When Ba2Pd4Zn3Sn (P-4m2) is calculated with r2SCAN, the plasma frequency is 4.00 eV, the rms Fermi velocity is 5.19 ×10⁵ m/s, the resistivity times mean free path is 17.1 ×10⁻¹⁶ Ω m², the lowest plasma frequency is 2.51 eV, the highest plasma frequency is 4.56 eV and the resistivity times mean free path along best axis is 13.1 ×10⁻¹⁶ Ω m².

We ran r2SCAN on MgPt2Zn2 (C2/m) and found that its plasma frequency is 7.06 eV, its rms Fermi velocity is 9.50 ×10⁵ m/s, its resistivity times mean free path is 9.60 ×10⁻¹⁶ Ω m², its lowest plasma frequency is 6.72 eV, its highest plasma frequency is 7.27 eV and its resistivity times mean free path along best axis is 8.56 ×10⁻¹⁶ Ω m².

When LaMgIn (Imma) is calculated with r2SCAN, the plasma frequency is 3.41 eV, the rms Fermi velocity is 4.89 ×10⁵ m/s, the resistivity times mean free path is 22.3 ×10⁻¹⁶ Ω m², the lowest plasma frequency is 2.67 eV, the highest plasma frequency is 3.75 eV and the resistivity times mean free path along best axis is 19.2 ×10⁻¹⁶ Ω m².

We ran r2SCAN on Ag14AuIn (Amm2) and found that its plasma frequency is 7.18 eV, its rms Fermi velocity is 11.6 ×10⁵ m/s, its resistivity times mean free path is 11.7 ×10⁻¹⁶ Ω m², its lowest plasma frequency is 6.99 eV, its highest plasma frequency is 7.32 eV and its resistivity times mean free path along best axis is 11.3 ×10⁻¹⁶ Ω m².

We ran r2SCAN on BaCuGa3 (Cmcm) and found that its plasma frequency is 4.94 eV, its rms Fermi velocity is 7.50 ×10⁵ m/s, its resistivity times mean free path is 15.9 ×10⁻¹⁶ Ω m², its lowest plasma frequency is 4.38 eV, its highest plasma frequency is 5.58 eV and its resistivity times mean free path along best axis is 12.7 ×10⁻¹⁶ Ω m².

We ran r²SCAN+rVV10 on BaPdBiSb (Cmcm) and found that its plasma frequency is 3.48 eV, its rms Fermi velocity is 6.79 ×10⁵ m/s, its resistivity times mean free path is 29.3 ×10⁻¹⁶ Ω m², its lowest plasma frequency is 2.19 eV, its highest plasma frequency is 4.51 eV and its resistivity times mean free path along best axis is 18.8 ×10⁻¹⁶ Ω m².

When HfRh6Zn5 (Cmmm) is calculated with r2SCAN, the plasma frequency is 4.70 eV, the rms Fermi velocity is 5.75 ×10⁵ m/s, the resistivity times mean free path is 13.2 ×10⁻¹⁶ Ω m², the lowest plasma frequency is 4.20 eV, the highest plasma frequency is 5.42 eV and the resistivity times mean free path along best axis is 10.4 ×10⁻¹⁶ Ω m².

When ScAu3 (I4/mmm) is calculated with r2SCAN, the plasma frequency is 5.18 eV, the rms Fermi velocity is 6.74 ×10⁵ m/s, the resistivity times mean free path is 13.2 ×10⁻¹⁶ Ω m², the lowest plasma frequency is 4.56 eV, the highest plasma frequency is 5.46 eV and the resistivity times mean free path along best axis is 12.1 ×10⁻¹⁶ Ω m².

When TiTaNb2 (P4/mmm) is calculated with r2SCAN, the plasma frequency is 6.12 eV, the rms Fermi velocity is 4.26 ×10⁵ m/s, the resistivity times mean free path is 6.05 ×10⁻¹⁶ Ω m², the lowest plasma frequency is 5.82 eV, the highest plasma frequency is 6.26 eV and the resistivity times mean free path along best axis is 5.76 ×10⁻¹⁶ Ω m².

When LaPtZnGe2 (P4/nmm) is calculated with r2SCAN, the plasma frequency is 4.45 eV, the rms Fermi velocity is 7.11 ×10⁵ m/s, the resistivity times mean free path is 19.2 ×10⁻¹⁶ Ω m², the lowest plasma frequency is 2.42 eV, the highest plasma frequency is 5.18 eV and the resistivity times mean free path along best axis is 14.7 ×10⁻¹⁶ Ω m².

We ran r2SCAN on Nb2MnRu3 (P63/mmc) and found that its plasma frequency is 2.46 eV, its rms Fermi velocity is 1.87 ×10⁵ m/s, its resistivity times mean free path is 16.7 ×10⁻¹⁶ Ω m², its lowest plasma frequency is 2.21 eV, its highest plasma frequency is 2.89 eV and its resistivity times mean free path along best axis is 12.4 ×10⁻¹⁶ Ω m².

When Sr2Pd4Ge3As (P-4m2) is calculated with r2SCAN, the plasma frequency is 4.42 eV, the rms Fermi velocity is 5.85 ×10⁵ m/s, the resistivity times mean free path is 15.4 ×10⁻¹⁶ Ω m², the lowest plasma frequency is 2.72 eV, the highest plasma frequency is 5.06 eV and the resistivity times mean free path along best axis is 11.5 ×10⁻¹⁶ Ω m².

When BaAgVTe3 (P21/m) is calculated with r²SCAN+rVV10, the plasma frequency is 0.98 eV, the rms Fermi velocity is 1.70 ×10⁵ m/s, the resistivity times mean free path is 103 ×10⁻¹⁶ Ω m², the lowest plasma frequency is 0.55 eV, the highest plasma frequency is 1.40 eV and the resistivity times mean free path along best axis is 55.7 ×10⁻¹⁶ Ω m².

When Ca2CuGe3 (Fmmm) is calculated with r2SCAN, the plasma frequency is 2.00 eV, the rms Fermi velocity is 4.83 ×10⁵ m/s, the resistivity times mean free path is 62.2 ×10⁻¹⁶ Ω m², the lowest plasma frequency is 1.56 eV, the highest plasma frequency is 2.21 eV and the resistivity times mean free path along best axis is 50.6 ×10⁻¹⁶ Ω m².

When CaRuAl4 (Pmma) is calculated with r2SCAN, the plasma frequency is 3.95 eV, the rms Fermi velocity is 4.95 ×10⁵ m/s, the resistivity times mean free path is 16.8 ×10⁻¹⁶ Ω m², the lowest plasma frequency is 2.47 eV, the highest plasma frequency is 4.87 eV and the resistivity times mean free path along best axis is 11.4 ×10⁻¹⁶ Ω m².

We ran r2SCAN on Y4Ag (I4/m) and found that its plasma frequency is 1.70 eV, its rms Fermi velocity is 1.86 ×10⁵ m/s, its resistivity times mean free path is 37.1 ×10⁻¹⁶ Ω m², its lowest plasma frequency is 1.57 eV, its highest plasma frequency is 1.94 eV and its resistivity times mean free path along best axis is 30.3 ×10⁻¹⁶ Ω m².

When Hf4CuAg (P4/mmm) is calculated with r2SCAN, the plasma frequency is 3.15 eV, the rms Fermi velocity is 3.73 ×10⁵ m/s, the resistivity times mean free path is 20.9 ×10⁻¹⁶ Ω m², the lowest plasma frequency is 2.41 eV, the highest plasma frequency is 3.46 eV and the resistivity times mean free path along best axis is 16.9 ×10⁻¹⁶ Ω m².

We ran r2SCAN on TiMn6Al5 (Immm) and found that its plasma frequency is 3.89 eV, its rms Fermi velocity is 4.20 ×10⁵ m/s, its resistivity times mean free path is 17.7 ×10⁻¹⁶ Ω m², its lowest plasma frequency is 3.33 eV, its highest plasma frequency is 4.20 eV and its resistivity times mean free path along best axis is 15.3 ×10⁻¹⁶ Ω m².

When Sr2Pd4Al3 (Cmce) is calculated with r2SCAN, the plasma frequency is 3.47 eV, the rms Fermi velocity is 4.65 ×10⁵ m/s, the resistivity times mean free path is 20.5 ×10⁻¹⁶ Ω m², the lowest plasma frequency is 3.00 eV, the highest plasma frequency is 3.89 eV and the resistivity times mean free path along best axis is 16.4 ×10⁻¹⁶ Ω m².

We ran r2SCAN on Mo2NiPt8 (C2/m) and found that its plasma frequency is 3.62 eV, its rms Fermi velocity is 2.93 ×10⁵ m/s, its resistivity times mean free path is 12.2 ×10⁻¹⁶ Ω m², its lowest plasma frequency is 3.04 eV, its highest plasma frequency is 3.99 eV and its resistivity times mean free path along best axis is 10.3 ×10⁻¹⁶ Ω m².

When Ba3Cu2 (P-3m1) is calculated with r2SCAN, the plasma frequency is 3.17 eV, the rms Fermi velocity is 4.57 ×10⁵ m/s, the resistivity times mean free path is 22.7 ×10⁻¹⁶ Ω m², the lowest plasma frequency is 3.17 eV, the highest plasma frequency is 3.18 eV and the resistivity times mean free path along best axis is 22.0 ×10⁻¹⁶ Ω m².

When SrCa2 (P-3m1) is calculated with r2SCAN, the plasma frequency is 3.47 eV, the rms Fermi velocity is 4.71 ×10⁵ m/s, the resistivity times mean free path is 21.0 ×10⁻¹⁶ Ω m², the lowest plasma frequency is 3.38 eV, the highest plasma frequency is 3.51 eV and the resistivity times mean free path along best axis is 19.6 ×10⁻¹⁶ Ω m².

When SrMg4Au5 (P4/mmm) is calculated with r2SCAN, the plasma frequency is 6.72 eV, the rms Fermi velocity is 9.85 ×10⁵ m/s, the resistivity times mean free path is 11.7 ×10⁻¹⁶ Ω m², the lowest plasma frequency is 4.64 eV, the highest plasma frequency is 7.55 eV and the resistivity times mean free path along best axis is 9.57 ×10⁻¹⁶ Ω m².

When Hf6Co2Pt (Immm) is calculated with r2SCAN, the plasma frequency is 1.69 eV, the rms Fermi velocity is 1.85 ×10⁵ m/s, the resistivity times mean free path is 34.9 ×10⁻¹⁶ Ω m², the lowest plasma frequency is 1.62 eV, the highest plasma frequency is 1.77 eV and the resistivity times mean free path along best axis is 31.5 ×10⁻¹⁶ Ω m².